Computed values

At the r2SCAN, from the Fermi surface level, NaCl-type ScBi shows a mean plasma frequency of 2.49 eV. At the Meep, on r2SCAN level, cubic Mn₇Co (Im3̄m, No. 229) shows a contrast of the mask's dense lines of 93.6 % and a mask's difference in best focus between two pitches of 12.9 nm. According to HSE06+D3, orthorhombic AlTeBr (Pbca, No. 61) has a net moment of 0.0 μB/atom. According to DFT-r2SCAN, monoclinic Sc₄SbSeI₄ (P2/m, No. 10) has a volume of 30 Å³/atom. According to r2SCAN+D4, the (101) surface of CdSb2Se2S2 (C2/m) has a surface energy of 0.3 J/m2. At the DD-r2SCANH with spin-orbit coupling level, SeO2 (P41212) shows a calculated band gap of 4.5 eV. According to phonons at Γ and the response to a field (r2SCAN+rVV10), monoclinic ordered CdSe₁.₅S₀.₅ (Pc, No. 7) has a static permittivity, as AMSET was given it of 15.0 and a polar phonon's effective energy of 19 meV. According to r2SCAN+U, trigonal Nb₂V₄O₉ (P3c1, No. 158) has a density of 5.37 g/cm³ and an energy above competing phases of 12 meV/atom.